Simulation summary

| formula | case | theory | remark | desorption energy of the gaseous product [eV] |
|---|---|---|---|---|
| amorphous Ta$_{2}$O$_{5}$ with a surface OH concentration of 4.7 per nm² | reaction O-H* + O-TaCl4* → (O)2TaCl3* + HCl (later ligand exchange; following O-H* + TaCl5 → O-TaCl4* + HCl; the grafted Ta is bonded to one O of the surface; one surface proton has also moved), 1.27 nm² simulation cell | HSE06-D3(BJ)//r2SCAN+rVV10 | not checked against measurements; includes a rearrangement after desorption; may be largely strain; one patch of a glass that a learned potential made | -0.09 |
| amorphous Si$_{2}$N$_{2}$O surface with 1.7 NH$_{2}$/nm², 3.4 OH/nm² and 3.4 NH/nm² | etch step (*N)(*O)2Si(NH2) + HF(g) + H2O(g) → (*N)(*O)SiF(NH2) + *OH + H2O(g) (HF breaking the Si-O back bond, with H2O as the proton's relay), attack on the 1.63 Å bond of the Si with pre-reaction bonds to O (1.63, 1.64 Å) and N (1.71, 1.72 Å), in a cell of 1.18 nm² | HSE06-D3(BJ)//r2SCAN+rVV10 | not checked against measurements; a better way to the gas may need less; its edge-sharing tetrahedra may be unusually reactive; one patch of a glass that a learned potential made; one site of one small amorphous model; the surface is metastable, as it has a lower form | 0.89 |
| SiO$_{2}$(101) (α-cristobalite, 4.9 single silanols/nm²) | reaction O-H* + ZrCp(NMe2)3 → O-Zr(NMe2)3* + CpH (first ligand exchange), computational cell spanning 1.63 nm^2 | HSE06-D3(BJ)//r2SCAN+rVV10 | not checked against measurements; includes a rearrangement after desorption; other bonds change too | -0.51 |
| H-covered InN(000-1) | reaction In(CH3)3(g) + H* → In(CH3)2* + CH4(g) (exchange with a surface group; the molecule's C atom bonds to the surface group's H atom, and the rest of the molecule stays on the surface) at a surface N atom, H on three top atoms in four, 1.30 nm² cell | HSE06-D3(BJ)//r2SCAN+rVV10 | not checked against measurements; includes a rearrangement after desorption | -0.19 |